r²SCAN gives an O atom (bonded to 3 In and 1 Zn; 3.26 Å from the defect) at interstitial H (charge -1; as a hydroxyl; nearest metals Zn at 2.4 Å, Zn at 2.4 Å, Zn at 2.4 Å, Ga at 2.6 Å and In at 2.7 Å) in amorphous phase of In-Ga-Zn-O with 5:1:6 cation stoichiometry (remark: such values missed their lab check; a learned potential made the glass; it may ionize in a larger cell; metals trap two of the electrons, and in HSE06 such forms are almost never as stable as charge +1; includes a lasting rearrangement of the glass) a C_Q(¹⁷O) of 3.10 MHz and an electric field gradient asymmetry parameter of 0.26.
GGA-PBEsol gives the Sr-for-Hf substitution in a metal-insulator-metal structure of monoclinic HfO2(010) with Mo(110) contacts and 5.6 nm⁻² of excess O (2.9 Å from the electrode surface plane at interface 1, coordinated by 7 O, 9.4×10¹³ cm⁻²) (remark: one site in one model) a number of electrons the electrode gains from the defect, from Bader analysis of -0.78 and a net atomic charge of Sr from Bader analysis of 1.52 e.
transition-state theory on PBEsol with r2SCAN+rVV10's prefactor gives single-atom Pd on H-saturated diamond(111) (one H per top-layer C) (remark: the same calculation in r2SCAN+rVV10 missed its lab check on barriers; only a scale, as the barrier is under 3 kT) a hopping rate per path in the easiest direction at 25 °C of 8.5e+10 s⁻¹, a hopping rate per path in the easiest direction at 100 °C of 1.4e+11 s⁻¹, a hopping rate per path in the easiest direction at 250 °C of 2.4e+11 s⁻¹ and a hopping rate per path in the easiest direction at 400 °C of 3.3e+11 s⁻¹.
r2SCAN+rVV10 on rev-vdW-DF2 geometries gives an ordered monolayer of the carboxylic acid C7H5F9O2 (R-COOH → RCOO* + H*, R = 1H,1H,2H,2H-perfluorohexyl, H* on a surface anion) on adsorbate-free rutile-type TiO2(110) (molecular coverage 2.61 nm⁻², 1 per periodic cell) (remark: not checked against measurements; sensitive to the slab's thickness) a per-molecule reaction energy ΔEr (from the uncoated surface and gaseous reactant, ΔEr < 0 favorable) of -2.54 eV.
DD-RSH-CAM gives interstitial Fe in HfO2 (Pca21) (remark: a lower state may be missing; the carriers may be the host's own; a charge may not be stable; a further charge may be stable; this method missed its lab check) a highest stable charge state of 6 e.
RPBE predicts that diffusion of Zr along the fcc Cu Σ5 (310)[001] symmetric tilt GB (remark: the same calculation in r2SCAN missed its lab check) has a relative energy of substitutional Zr, referenced to the most stable Zr state there of 0.00 eV, a relative energy of the substitutional Zr–vacancy pair on Cu sites, referenced to the most stable Zr state there of 0.54 eV and a ΔE of the Zr interstitial or interstitialcy vs. the most stable Zr configuration there of 0.23 eV.
rev-vdW-DF2 predicts that the reaction Ru(EtCp)(dmpd)* → Ru(cyclo[C(CHCH3)CHCHCHCH])(dmpd)* + H* on Ru(0001) precovered with 7.5 CO per nm² (1.59 nm² cell, dmpd: 2,4-dimethylpentadienyl) (remark: this method missed its lab check on clean surfaces' barriers; any barrier to entering the layer is left out) has a transition-state energy referenced to the vapour-phase reactant of -1.57 eV.
r2SCAN on r2SCAN+rVV10 geometries gives a surface O atom (bonded to H and Zr, and to Hf of the adsorbate; donating an H bond to O; 0.9 Å above the adsorbate-free surface's top heavy atom) beside reacted Hf(NEt2)4 (turned into C16H41HfN4 (with H from the slab, on O)) on hydroxylated monoclinic ZrO2(-111), with 4.5 bridging OH per nm² (coverage 0.56 per nm²) (remark: other products may be lower) a ground-state partial charge on O from Bader analysis of -1.36 e and a Q_Bader of O (final state, incl. core-hole charge) of -0.94 e.
HSE gives Li on Mg's site next to N on O's site in MgO (Fm-3m) (charge 0, spin 1, about C2v symmetry, nucleus: O with 6 Mg at 2.09 to 2.11 Å, 3.01 Å from the atom with the most spin, mean of 2 alike) an isotropic ¹⁷O hyperfine constant A_iso of 1.32 MHz, an axial component of the ¹⁷O hyperfine tensor, (A∥ − A_iso)/2 of -0.14 MHz, a nuclear quadrupole coupling constant of ¹⁷O of -0.30 MHz, an asymmetry parameter η of 0.88, a spin density integrated over the atom's Voronoi cell of -0.003 electrons and an atomic p spin population ρp (PAW sphere) of -0.002 electrons.
HSE06 (partly with r2SCAN force constants) + T-matrix and Boltzmann transport gives Sr on Zn's site in wurtzite ZnO (P63mc) (neutral, averaged over directions) (remark: the same calculation in r2SCAN missed its lab check) a critical defect concentration for a 10% drop in κL at room temperature of 9.3e+18 cm^-3 and a critical defect concentration for a 50% drop in κL at room temperature of 2.2e+20 cm^-3.
r²SCAN predicts that a freestanding (111) thin film (t = 1.39 nm) of TiAl (P4/mmm, no. 123) (6 atomic layers thick, indices refer to the four-atom unit cell) (remark: magnetic here, unlike the bulk, perhaps spuriously) has a relaxed interlayer spacing d_1,2 (layers numbered from the top) of 2.310 Å, a relaxed interlayer spacing d_2,3 (layers numbered from the top) of 2.314 Å and a relaxed interlayer spacing d_3,4 (layers numbered from the top) of 2.313 Å.
rev-vdW-DF2 predicts that gaseous Hf(C12H24N3)2Cl2 (C12H24N3 has SMILES CC(C)N=C([N-]C(C)C)N1CCCCC1) (from the P-1 structure with 2 formula units per primitive unit cell, hypothetical, modelled on the Ti analogue's crystal packing) has a dipole moment μ of 8.23 D, a mean Hf–Cl bond distance of 2.409 Å and a mean Hf–N bond distance of 2.207 Å.
r²SCAN gives a Ga atom (bonded to 5 O; to 4 O without the defect; 2.56 Å from the defect) at interstitial H (charge -1; as a hydroxyl; nearest metals Ga at 2.5 Å, Ga at 2.6 Å, Ga at 3.1 Å, Ga at 3.1 Å and Ga at 3.2 Å) in amorphous Ga2O3 (remark: not checked against measurements; a learned potential made the glass; metals trap two of the electrons; includes a lasting rearrangement of the glass; without the cell's charged background, about 0.2 eV higher per unit of positive charge; with the core hole its sign may differ) an initial-state ΔBE(Ga 1s) vs. the Ga mean in the defect-free film of -0.01 eV and a ΔEB(Ga 1s, initial state) with respect to the same site in the defect-free cell of -0.42 eV.
LC-ωPBE-D3(BJ)/SMD//B3LYP-D4 gives the aqueous cleavage of the Si-O bond of Si(CH3)2-O in the ring Si(CH3)2O(SiH2O) (a cluster model of a low-k organosilicate) by HF with H3O⁺ (3 additional explicit water molecules, 1 M preassociated etchant, associative pathway) (remark: this method missed its lab check) a ΔG‡ at 25 °C (maximum rise in G from the reactants or any prior minimum) of 43.2 kJ mol⁻¹ and a decadic logarithm of the Eyring–Polanyi rate per bond in s⁻¹ at 25 °C with the pre-formed etchant complex at 1 mol dm⁻³ of 5.2.
HISS predicts that interstitial sodium paired with gold at a substitutional site (Na_{i}–Au_{Si}) in diamond cubic Si (Fd-3m, no. 227) (total magnetic moment 1 μB for q = +1 and 0 μB for q = 0) (remark: the spin is unsure) has a generalized coordinate change ΔQ, charge states +1/0 of 1.65 amu^½ Å and a maximum atomic displacement between charge states +1 and 0 of 0.11 Å.
HSE06 on r2SCAN geometries gives a Ga atom (bonded to 4 O; 3.20 Å from the defect) at interstitial H (charge -1; as H on metal; nearest metals Zn at 1.7 Å, Zn at 1.7 Å, Ga at 3.1 Å, Ga at 3.2 Å and Ga at 3.4 Å) in amorphous Ga-Zn oxide (Ga:Zn = 1:1) (remark: such values missed their lab check; a learned potential made the glass; usually not the lowest form at this charge) a ⁷¹Ga quadrupole coupling C_Q (eQV_zz/h) of 34.6 MHz.
LAK on r2SCAN geometries gives an In atom (bonded to 6 O at 2.06 to 2.43 Å) in amorphous phase of In-Ga-Zn-O with 4:1:1 cation stoichiometry (non-defective cell, melt-quench realization 5) (remark: such values missed their lab check, which had only other elements; a learned potential made the glass) a ¹¹⁵In nuclear quadrupole coupling constant (C_Q) of 317 MHz.
r2SCAN + one-dimensional multiphonon theory with HSE06 coupling predicts that interstitial hydrogen paired with fluorine at the nitrogen position (H_{i}–F_{N}) in hexagonal GaN (total magnetic moment 0 μB for q = +3 and 1 μB for q = +2) (remark: one charge is never the lowest (negative U); the pair isn't bound at some charges; one vibration describes it poorly; the repulsion is overstated; such values missed their lab check badly, and real capture can be far faster) has a direct multiphonon hole capture cross-section at room temperature, charge state +2 of 7.2e-22 cm².
optB88-vdW on rev-vdW-DF2 geometries predicts that an ordered monolayer of the aminosilane C6H17NSi (O-H* + R-SiMe2(NMe2) → O-SiMe2R* + HNMe2, R = ethyl) on OH-terminated 4H-SiC(0001), one OH per outermost Si atom (molecular coverage 2.44 nm⁻², 1 per periodic cell) (remark: this kind of calculation missed its lab check; on the hexagonally stacked one of this polytype's two terraces; such changes were mostly too negative; the uncoated slab has two close forms, which differ in work function) has a ΔΦ (vacuum level shift, no band bending) of -0.17 eV.
HSE gives interstitial sodium paired with germanium at the silicon position (Na_{i}–Ge_{Si}) in quartz (SiO2) (P3_221, no. 154) (spin-polarized, total moment 0 μB at charge state +1 and 1 μB at charge state 0, not the lowest-energy structure but a metastable one at charge state 0) (remark: one charge is never the lowest (negative U); the carrier changes its orbital on the way; from an extrapolated curve; such barriers missed their lab check, and real ones can be far lower) an Eb,n (classical, CC diagram, q = +1 before capture) of 0.06 eV, a Marcus barrier height for electron trapping at the defect with charge +1 of 0.06 eV and a Marcus barrier height for hole trapping at the defect with charge 0 of 1.26 eV.
PBEsol ΔSCF on r2SCAN+rVV10 geometries predicts that a surface Co atom (bonded to 9 Co, and to C of the adsorbate; 0.1 Å above the adsorbate-free surface's top heavy atom; one of 3 alike) beside intact adsorbed CO on clean Co(0001) (coverage 1.19 × 10¹⁴ cm⁻²) (remark: about the mean of a spin-split line) has an EB(Co 2p3/2) − EB(substrate Co 2p3/2) of -0.14 eV.
r²SCAN predicts that an O atom (bonded to 1 Ga and 2 Zn; 3.00 Å from the defect) at an O vacancy with one H 2.3 Å away (charge -1; as H on metal; the missing O was bonded to 1 Ga and 3 Zn; the metals nearest to the vacant site are Zn at 1.3 Å, Ga at 1.5 Å, Zn at 2.0 Å, Zn at 2.4 Å and Zn at 3.5 Å) in amorphous Ga-Zn oxide (Ga:Zn = 1:5) (remark: not checked against measurements; a learned potential made the glass; metals trap two of the electrons, and in HSE06 such forms are almost never as stable as charge +1; without the cell's charged background, about 0.2 eV higher per unit of positive charge; with the core hole its sign may differ) has an initial-state ΔBE(O 1s) vs. the O mean in the defect-free film of -0.37 eV and a ΔEB(O 1s, initial state) with respect to the same site in the defect-free cell of 0.13 eV.
r2SCAN+rVV10 gives an unsupported 6-cation-layer ZrO2 (-111) slab cleaved from the monoclinic P21/c phase (2×1 surface cell, unpassivated surfaces, 2 Al_Zr and 1 V_O per 89 Å² supercell, dopants in the first (outermost) cation layer) (remark: not checked against measurements) a layer-resolved mean bond-vector change on doping, cation layer 1 from the dopant side of 0.44 Å, a layer-resolved mean bond-vector change on doping, cation layer 2 from the dopant side of 0.15 Å, a layer-resolved mean bond-vector change on doping, cation layer 3 from the dopant side of 0.06 Å, a layer-resolved mean bond-vector change on doping, cation layer 4 from the dopant side of 0.03 Å, a layer-resolved mean bond-vector change on doping, cation layer 5 from the dopant side of 0.01 Å and a layer-resolved mean bond-vector change on doping, cation layer 6 from the dopant side of 0.01 Å.
r²SCAN gives the V_Nb–Cl complex in NbN (P-6m2, no. 187) (Cl with 6 N and 8 Nb neighbors, including Nb vacancy formation, chemical potentials from gaseous Cl2 for Cl and the pure element for Nb) (remark: not checked against measurements) an E_sol (no ZPE) of 6.86 eV and a solution energy E_sol including zero-point energy of 6.89 eV.